Simulation summary

r2SCAN meta-GGA predicts that the (010) surface of In4GaPSb4 in Cm (4.5 Å film) has a conduction band minimum below the vacuum level of 3.69 eV.
DFT (PBEsol) predicts that the (001) surface of Pt2Cu in Pnma (8.1 Å film) has a surface energy of 1.98 J/m^2.
r2SCAN meta-GGA gives tetragonal Ca-Ag-Ga-Al compound Ca2Ag3Ga4Al in No. 115 a DOS near EF (about ±0.4 eV) of 0.400 states/eV per atom.
r²SCAN0 gives tetragonal K4InBr5 (potassium indium bromide) in No. 87 a calculated maximum bandgap in the neighbourhood of the Fermi energy of 4.653 eV and a calculated E_LUMO − E_HOMO of 4.653 eV.
HISS gives a (110)-oriented surface of tetragonal MgZrN2 (magnesium zirconium nitride) in No. 141 (7.9 Å thick film) (remark: doubtful: it includes the strain energy of another functional's geometry) a surface energy of 3.04 J/m^2.
r²SCAN+rVV10 gives a tetragonal Rh-Pd compound Rh8Pd(100) slab in No. 139 (8.0 Å thick film) a WF of 4.44 eV.
DFT (PBEsol) predicts that monoclinic Cu2Ru3O8 (copper ruthenium oxide) in No. 12 (remark: doubtful) has a softest optical mode frequency at q = 0 (negative if unstable) of 126.0 cm⁻¹.
optB86b-vdW gives a neutral copper-on-aluminum antisite (Cu_Al) (14-fold site) in orthorhombic Ir-Cu-Al compound IrCuAl2 in No. 67 (32-atom host supercell, chemical potentials taken from the elemental phases) (remark: doubtful: it includes the strain energy of another functional's geometry) a formation energy of 1.33 eV.
HSE06 hybrid DFT predicts that Pd substituting for Al (site 2 of 2) in D022 TaAl3 in I4/mmm (1 in 27) (remark: doubtful) has a ΔE_sub of -0.47 eV.
r²SCAN-L predicts that a bismuth-for-cobalt substitution (Bi_Co) in delafossite PdCoO2 in No. 166 (with 25% bismuth) has a DOS near EF (about ±0.4 eV) of 0.506 states/eV per atom.
r2SCAN meta-GGA gives tetragonal TaWNb2Si4P4 in No. 107 a density of 7.306 g cm⁻³, a mean distance to the closest neighbouring atom of 2.541 angstrom, a unit-cell edge length a of 4.833 angstrom, a c-axis length of 15.31 angstrom, an average distance d_avg from Ta to the 9 nearest atoms of 2.624 angstrom and an average distance d_avg from W to the 9 nearest atoms of 2.614 angstrom.
optB88-vdW predicts that Mn2Pt6Ni in Fmmm (remark: not the ground state) has a DOS near EF (about ±0.4 eV) of 0.949 states/eV per atom, a spin polarization near EF of 34.54 % and a maximum local spin moment of 3.446 μB.
HSE06 hybrid DFT gives a cadmium-for-manganese substitution (Cd_Mn) in orthorhombic KMnF3 in No. 62 (1 of 8 replaced) (remark: not the ground state; doubtful: two programs disagree under PBEsol) a calculated maximum bandgap in the neighbourhood of the Fermi energy of 3.675 eV and a calculated E_LUMO − E_HOMO of 3.675 eV.
DFT (PBEsol) predicts that orthorhombic MgZnNa4Si2Se8 in No. 38 has a mixing enthalpy with respect to I-42m MgNa2SiSe4 and I-42m ZnNa2SiSe4 of 2.226 meV/atom.
r2SCAN meta-GGA predicts that a thin (101)-oriented layer of La3Ti2N6 (lanthanum titanium nitride) (thickness ≈ 8 Å, indices referred to the ordered cell, Cr substituted for the outermost Ti) has an ionisation energy of 3.74 eV.
HSE06 hybrid DFT predicts that a tetragonal Ta-W-Zn compound Ta5W4Zn(101) slab in No. 123 (9.5 Å thick film) (remark: doubtful: it includes the strain energy of another functional's geometry) has a surface energy of 3.44 J/m^2.
HSE03 gives a tetragonal Zr-Nb-Au compound Zr2NbAu(110) slab in No. 123 (9.7 Å thick film) a DOS near EF (about ±0.2 eV) of 0.980 states/eV per atom.
r²SCAN-L predicts that a carbon-for-phosphorus substitution (C_P) (next to 6 Ti) in trigonal HfTi3As2P2 in No. 156 (1 of 8 replaced) (remark: doubtful: it includes the strain energy of another functional's geometry) has a ΔE_sub of 1.25 eV.
DFT (PBEsol) predicts that a hexagonal Zr-Ta-Ir compound Zr2Ta3Ir(10-10) slab in No. 194 (9.5 Å thick film) has a WF of 4.00 eV.
B3PW91 gives orthorhombic InGaTeS in No. 46 a mean atomic volume of 28.1 Å³/atom.
AM05 predicts that tetragonal Pt-Ni-Sn compound Pt4Ni3Sn in No. 139 (remark: doubtful: it includes the strain energy of another functional's geometry) has a formation energy of -0.17 eV atom⁻¹.
HSE06 hybrid DFT predicts that orthorhombic SrGa2S4 (strontium gallium sulfide) in No. 66 has a calculated maximum bandgap in the neighbourhood of the Fermi energy of 3.866 eV and a calculated E_LUMO − E_HOMO of 3.866 eV. As measured, SrGa2S4 (orthorhombic, Fddd) has a band gap of 4.4 eV.
HSE06 hybrid DFT gives orthorhombic TiTaCoRuAl4 in No. 25 a calculated band gap of 0.00 eV.
r2SCAN meta-GGA gives a silver-for-gold substitution (Ag_Au) in tetragonal AuTlS2 (gold thallium sulfide) in No. 127 (1 of 8 replaced) a calculated E_LUMO − E_HOMO of 0.000 eV.
DFT (PBEsol) gives hexagonal Sr-Al compound SrAl2 in No. 191 a unit-cell edge length a of 4.624 angstrom, a c-axis length of 4.143 angstrom, a density of 3.065 g cm⁻³, a mean distance to the closest neighbouring atom of 2.906 angstrom and a closest atom–atom distance of 2.669 angstrom. Measurements on SrAl2 (orthorhombic, Imma) find a density of 3.12 g/cm³.
MS1 predicts that a (010)-oriented surface of orthorhombic Pt2B (platinum boride) in No. 70 (4.3 Å thick film) (remark: doubtful: it includes the strain energy of another functional's geometry) has a surface energy of 1.78 J/m^2.
DFT (PBEsol) gives a scandium-for-nickel substitution (Sc_Ni) in tetragonal NiAl2O4 (nickel aluminum oxide) in No. 141 (1 of 4 replaced) a unit-cell edge length a of 5.807 angstrom, a c-axis length of 7.946 angstrom, an average nearest-neighbor distance at the 4-coordinate dopant site of 1.969 angstrom and a change in cell volume per atom of 2.017 %.
r²SCAN+rVV10 predicts that a neutral sulfur-site vacancy (V_S) (site 2 of 5) in trigonal Cd4Zn2S5Te in No. 156 (36-atom supercell) has a calculated maximum bandgap in the neighbourhood of the Fermi energy of 0.728 eV and a calculated E_LUMO − E_HOMO of 0.728 eV.
r2SCAN meta-GGA predicts that a hafnium-for-tantalum substitution (Hf_Ta) (site 2 of 4) in monoclinic Ta4Nb4AsP7 in No. 8 (1 of 8 replaced) has a ΔE_sub of -0.35 eV.
HISS predicts that an orthorhombic Zr-Nb-Rh compound Zr6NbRh5(001) slab in No. 71 (6.9 Å thick film) has a calculated band gap of 0.00 eV.
r2SCAN meta-GGA gives rhombohedral Cd2Zn2Se3Te in No. 160 a formation energy of -0.71 eV atom⁻¹.
r²SCAN+rVV10 predicts that a (110)-oriented surface of orthorhombic GaVO4 (gallium vanadium oxide) in No. 63 (13.8 Å thick film) has an ionisation energy of 4.39 eV.